DFT results

formula  space group  system  method  remark  result
trigonal Ta₃MoZn₈  P3m1  neutral Zn-site vacancy (site 2 of 4), 36-atom supercell, referenced to the pure elements  HSE06 hybrid DFT  doubtful: it includes the strain energy of another functional's geometry  formation enthalpy 2.01 eV
SbS₂  -  Te on the S site (next to 1 Sb) in a sheet, 1 out of 20  HSE06 hybrid DFT  -  vertical distance between the top and bottom atoms 2.823 Å; average distance from the dopant site to its nearest neighbor 2.748 Å
CuAsO₂  -  neutral Cu-site vacancy in a sheet, supercell of 32 atoms  TM  doubtful  work function Φ 5.07 eV
(010)-oriented monoclinic La₂Mn₂CGe₂ surface  C2/m  film 10.2 angstroms in thickness  r2SCAN meta-GGA  doubtful  E_surf 0.92 J m-2
(001)-oriented tetragonal Pt₂Cu surface  I4/mmm  film 16.7 angstroms in thickness  LDA+SOC  -  DOS within ~0.2 eV of EF 1.171 states/eV per atom
cubic Cr₁₂AlGaGe₂  Fm3̄  -  r2SCAN meta-GGA  -  average volume per atom 11.7 A^3/atom
monoclinic NbAsTe  C2/m  -  r2SCAN meta-GGA  -  average volume per atom 21.3 A^3/atom
triclinic Ir₃Zn₇  P1̄  Ni on the Zn site (site 4 of 4), 1 out of 21  r2SCAN meta-GGA  -  DOS within ~0.4 eV of EF 0.307 states/eV per atom
(001)-oriented orthorhombic Cu₂In surface  Cmcm  film 4.3 angstroms in thickness  HSE06 hybrid DFT  -  work function Φ 4.40 eV
(112̄0)-oriented rhombohedral La₆NbO₁₂ surface  R3̄  film 10.2 angstroms in thickness  r²SCAN+D3(BJ)-ATM  -  work function Φ 4.15 eV
hexagonal Mg₄IrPtAl₂  P6̄m2  Mn on the Mg site (next to 3 Al, 3 Ir, 4 Mg and 1 Pt), 1 out of 16  BLYP  -  DOS within ~0.4 eV of EF 0.430 states/eV per atom; spin polarisation of the electronic states near the Fermi level -0.36 %; cell spin magnetic moment 3.261 Bohr magnetons; maximum spin magnetic moment on a single atom 3.418 Bohr magnetons
La3Ti2N6  I4/mmm  (101) surface, 11.6 Å film  OFR2  doubtful: it includes the strain energy of another functional's geometry  E_surf 1.31 J m-2
tetragonal ZrTa₂Nb₃  P4/mmm  neutral N interstitial, 24-atom supercell, referenced to the pure elements  optB88-vdW  doubtful: it includes the strain energy of another functional's geometry  formation enthalpy -3.72 eV
(100)-oriented monoclinic PtAg₂ surface  P2/m  film 20.8 angstroms in thickness  HSE06 hybrid DFT  -  DOS within ~0.2 eV of EF 0.305 states/eV per atom
monoclinic Zr₂Sn₂S₇Se  Pm  -  DFT-LDA  doubtful: it includes the strain energy of another functional's geometry  formation energy per atom -0.98 eV per atom
cubic Ti₆PdSb  Pm3̄  Mg on the Ti site, 16.7% Mg substitution  HSEsol  -  DOS within ~0.4 eV of EF 0.550 states/eV per atom
tetragonal Cu₂ZnSnS₄  I4̄2m  Mn on the Cu site, 12.5% Mn substitution  PBEsol+DMFT  -  largest long-lived d-shell local moment in the paramagnetic state 4.745 Bohr magnetons; largest instantaneous d-shell moment m_inst 4.774 Bohr magnetons
Y3Au2Ga  P4/mmm  (110) surface, 7.5 Å film  r²SCAN+SOC  doubtful: it includes the strain energy of another functional's geometry  E_surf 1.11 J m-2
A15 Nb₃Al  -  Co on the Nb site, 1 out of 24  r2SCAN meta-GGA  -  unit-cell parameter a 5.156 Å; mean dopant-site bond length (CN = 14) 2.969 Å; atomic volume change ΔΩ/Ω0 -1.530 %
Ti4SbN2S  P-6m2  -  r²SCAN+D3(BJ)  -  DOS within ~0.2 eV of EF 0.469 states/eV per atom
HfSi₂  -  (0001)-oriented film, ≈11 Å thick, Hf → Nb substitution at the outermost Hf sites  DFT (PBEsol)  -  mean nearest-neighbour distance 2.581 Å; vertical distance between the top and bottom atoms 8.951 Å; nearest-neighbor distance between a substituted site and the rest of the film 2.558 Å
monoclinic Li₂NiCuO₄  P2/m  Co on the Ni site, 1 out of 4  BLYP  -  DOS within ~0.4 eV of EF 0.265 states/eV per atom; spin polarisation of the electronic states near the Fermi level -17.62 %; cell spin magnetic moment 0.807 Bohr magnetons; maximum spin magnetic moment on a single atom 0.432 Bohr magnetons
(110)-oriented tetragonal Ca₂LaNi surface  P4mm  film 7.5 angstroms in thickness  r2SCAN meta-GGA  -  mean nearest-neighbour distance 3.089 Å; film thickness measured between the outermost atomic centers 5.553 Å; smallest interatomic separation 2.684 Å
trigonal Cs₂SnCl₆  P3̄m1  -  PET-MAD-S 1.6+D3(BJ) (machine-learned potential)  -  K0 15 GPa